Calculated properties

Compound & Symmetry & System & Method & Remark & m$_e$* [mₑ] & observed \\
\hline
SnHfBa$_4$O$_8$ & C2/m & - & WC & - & 0.46 & - \\
ordered Sn$_{0.25}$Ge$_{0.25}$Si$_{0.5}$O$_2$ & Immm & - & GGA-PBE & - & 0.31 & - \\
W2Mo2SSe7 & P3m1 & -1.5% biaxial strain in the (0001) plane, other dimensions held & GFN1-xTB (tight binding) & - & 0.88 & - \\
Ag2CO3 & P21/m & -2.4% uniaxial strain along [010] & GGA-PBEsol & - & 0.84 & - \\
MnKI$_3$ & P6$_3$/mmc & - & PW91+U & - & 0.59 & - \\
BiSbAs$_2$O$_{10}$ & P-1 & +2% biaxial strain in (100), no Poisson relaxation & WC & - & 0.81 & - \\
BiLiI$_4$ & Imma & biaxially strained by +1% in the (001) plane & PBE+D3(BJ) & - & 0.39 & - \\
8H-ZnS & - & biaxially strained by +2% in the (0001) plane & PBEsol+D3(BJ) & - & 0.17 & unstrained ZnS (phase not stated): electron mass 0.28 m_e (300 K) \\
ordered W$_{0.5}$Mo$_{0.5}$S$_{1.5}$Se$_{0.5}$ & P3m1 & +3% [1-100] uniaxial strain & GFN1-xTB (tight binding) & - & 0.95 & - \\
Pb$_4$GeSeTe$_4$ & R3m & +1.6% biaxial strain in (0001), no Poisson relaxation & GGA-PBE & doubtful & 0.13 & - \\
ordered Sn$_{0.5}$Si$_{0.5}$O$_2$ & P2 & uniaxial ε_[010] = +2%, ε$_⊥$ = 0 & mBJ & - & 0.67 & - \\
Ge$_2$Y$_2$Te$_5$ & P-3m1 & -0.5% [1-100] uniaxial strain & rev-vdW-DF2 & - & 0.20 & - \\